Calculated properties

compound	case	method	remark	result
In on Al's site near the interface of Al2O3 on As-terminated In0.5Ga0.5As(001)	0.4 Å into the amorphous Al2O3 from interface 1, the upper As-terminated (001) face of In0.5Ga0.5As against Al2O3, at a site bonded to 4 O	TASK	one site in one model; includes a wider rearrangement of the stack; not converged with the cell's size; the same calculation in HSE06 missed its lab check	thermodynamic charge transition level ε(0/-2) referenced to the In0.5Ga0.5As valence band maximum 0.40 eV
In-on-P substitution close to the interface of a pseudomorphic In0.5Ga0.5As layer on InP(001)	distance from interface 1 into InP = 5.2 Å, 4 bonds to In	HISS	one site in one model; one charge is only metastable; the same calculation in HSE06 missed its lab check	thermodynamic charge transition level ε(-1/-2) referenced to the In0.5Ga0.5As valence band maximum 1.02 eV